When the reaction OH(surface) + 1/2 F2(g) → F(surface) + 1/2 O2(g) + 1/2 H2(g) on AlN(10-10), with one OH on each top Al and one H on each top N, after replacing 2.2 OH per nm² by F (0.93 nm² cell) is calculated with RPBE//r2SCAN+rVV10 (remark: not checked against measurements; the starting surface has a lower form), the average ΔE of reaction over the coverage range from zero to the present coverage is -0.86 eV.

When the reaction O(surface) + F2(g) → 2 F(surface) + 1/2 O2(g) on rearranged configuration of F-bearing a-Al2O3 after F-for-O substitution (2.7 O nm⁻², 2 F per O) (1.11 nm² cell) is calculated with RPBE//r2SCAN+rVV10 (remark: not checked against measurements; one patch of a glass that a learned potential made), the average ΔE of reaction over the coverage range from zero to the present coverage is -4.22 eV.

When the reaction N(surface) + 3 HF(g) → 3 F(surface) + NH3(g) on rearranged form of amorphous Si3N4 with F and NH, after replacing 2.6 N per nm² by 3 F each (1.16 nm² cell) is calculated with HSE06//r2SCAN+rVV10 (remark: not checked against measurements; a rebuilt layer, which a real surface needn't reach; its edge-sharing tetrahedra may be unusually reactive; one patch of a glass that a learned potential made), the average ΔE of reaction over the coverage range from zero to the present coverage is -3.82 eV and the mean energy of reaction for raising the coverage from 1.7 per nm² to this value is -3.54 eV.

We ran rev-vdW-DF2//r2SCAN+rVV10 on the reaction 1/2 S2(g) → S(surface) on initially clean Al(110) after adsorption of 6.7 S atoms per nm² (0.90 nm² cell) (remark: r2SCAN+rVV10 missed its lab check; a rebuilt layer, which a real surface needn't reach) and found that its average ΔE of reaction over the coverage range from zero to the present coverage is -2.62 eV and its mean energy of reaction for raising the coverage from 4.4 per nm² to this value is -2.70 eV.

When the reaction 1/2 F2(g) → F(surface) on initially clean Si(100)-p(2×2) with buckled dimers after adsorption of 10.2 F atoms per nm² (1.18 nm² cell) is calculated with rev-vdW-DF2//r2SCAN+rVV10 (remark: r2SCAN+rVV10 missed its lab check on metals; a rebuilt layer, which a real surface needn't reach), the average ΔE of reaction over the coverage range from zero to the present coverage is -4.40 eV and the mean energy of reaction for raising the coverage from 8.5 per nm² to this value is -4.03 eV.

We ran rev-vdW-DF2//r2SCAN+rVV10 on the reaction HBr(g) → HBr(surface, split or whole) on HBr/m-ZrO2(-111) at a coverage of 3.0 HBr per nm², starting from the clean surface (1.33 nm² cell) (remark: not checked against measurements; a rebuilt layer, which a real surface needn't reach) and found that its average ΔE of reaction over the coverage range from zero to the present coverage is -1.77 eV and its mean energy of reaction for raising the coverage from 1.5 per nm² to this value is -1.60 eV.

We ran HSE06//r2SCAN+rVV10 on the reaction OH(surface) + 1/2 Cl2(g) → Cl(surface) + 1/2 O2(g) + 1/2 H2(g) on hydroxylated monoclinic HfO2(001), with 7.6 bridging OH per nm², after replacing 7.6 OH per nm² by Cl (1.05 nm² cell) (remark: not checked against measurements) and found that its average ΔE of reaction over the coverage range from zero to the present coverage is 1.84 eV.

When the reaction O(g) → O(surface) on Cl-terminated Si0.5Ge0.5(100)-(2×1) (one Cl per dimer atom) after adsorption of 19.6 O atoms/nm² (1.23 nm² cell) is calculated with HSE06//r2SCAN+rVV10 (remark: r2SCAN+rVV10 missed its lab check on metals; a rebuilt layer, which a real surface needn't reach; one random arrangement of the alloy), the average ΔE of reaction over the coverage range from zero to the present coverage is -6.43 eV.

When the reaction O(surface) + F2(g) → 2 F(surface) + 1/2 O2(g) on SiO2(0001) α-quartz slab, initially clean with siloxane termination, following replacement of oxygen by fluorine (2.8 O nm⁻², 2 F for each) (1.44 nm² cell) is calculated with HSE06//r2SCAN+rVV10 (remark: not checked against measurements; a rebuilt layer, which a real surface needn't reach), the average ΔE of reaction over the coverage range from zero to the present coverage is -4.44 eV.

When the reaction S(g) → S(surface) on initially clean Ru(0001) after adsorption of 1.3 S atoms per nm² (0.76 nm² cell) is calculated with RPBE//r2SCAN+rVV10 (remark: r2SCAN+rVV10 missed its lab check), the average ΔE of reaction over the coverage range from zero to the present coverage is -5.27 eV.

When the reaction 1/2 I2(g) → I(surface) on initially bare Cu(100), after adsorbing 1.0 I per nm² (1.01 nm² cell) is calculated with RPBE//r2SCAN+rVV10 (remark: r2SCAN+rVV10 missed its lab check), the average ΔE of reaction over the coverage range from zero to the present coverage is -1.38 eV.

When the reaction O(surface) + 2 HBr(g) → 2 Br(surface) + H2O(g) on initially bare (10-10) surface of wurtzite ZnO, with 4.5 nm⁻² O each replaced by 2 Br (1.34 nm² cell) is calculated with r2SCAN+rVV10 (remark: not checked against measurements; a rebuilt layer, which a real surface needn't reach), the average ΔE of reaction over the coverage range from zero to the present coverage is -2.54 eV and the mean energy of reaction for raising the coverage from 3.0 per nm² to this value is -2.04 eV.

We ran RPBE//r2SCAN+rVV10 on the reaction Cl(g) → Cl(surface) on initially bare Ag(111), after adsorbing 10.4 Cl per nm² (0.86 nm² cell) (remark: r2SCAN+rVV10 missed its lab check; a rebuilt layer, which a real surface needn't reach) and found that its average ΔE of reaction over the coverage range from zero to the present coverage is -2.23 eV.

We ran RPBE//r2SCAN+rVV10 on the reaction H(surface) + 1/2 I2(g) → I(surface) + 1/2 H2(g) on Ge(111), with one H on each top Ge atom, after replacing 4.8 H per nm² by I (1.25 nm² cell) (remark: r2SCAN+rVV10 missed its lab check on metals) and found that its average ΔE of reaction over the coverage range from zero to the present coverage is -0.60 eV.

We ran (RPA+rSE)@PBEsol//r2SCAN+rVV10 on the reaction O(surface) + 2 HF(g) → 2 F(surface) + H2O(g) on InGaZnO4 (amorphous, initially bare) after 2-for-1 substitution of F for O at 1.7 O sites per square nanometer (1.16 nm² cell) (remark: not checked against measurements; one patch of a glass that a learned potential made) and found that its average ΔE of reaction over the coverage range from zero to the present coverage is -2.03 eV.

We ran rev-vdW-DF2//r2SCAN+rVV10 on the reaction HCl(g) → HCl(surface, split or whole) on hydroxylated anatase TiO2(001) with 4.7 terminal OH/nm² after adsorption of 4.7 HCl/nm² (1.28 nm² cell) (remark: not checked against measurements) and found that its average ΔE of reaction over the coverage range from zero to the present coverage is -0.88 eV and its mean energy of reaction for raising the coverage from 3.1 per nm² to this value is -0.78 eV.